When a vacancy–H defect pair (V_Si–H_i) in diamond cubic Si (charge 0, spin 1/2, about Cs symmetry, nucleus: Si with 4 Si at 2.34 to 2.38 Å, 5.95 Å from the atom with the most spin, mean of 2 alike) is calculated with PBEsol on HSE06 geometries, the Voronoi spin population of the atom is 0.022 electrons.